tetragonal WO2 (space group I41/amd) by HSE12s => calculated band gap 0.0 eV
monoclinic Sc2BiSbSe6 (space group Cm) by rVV10 => volume 27 Å³ per atom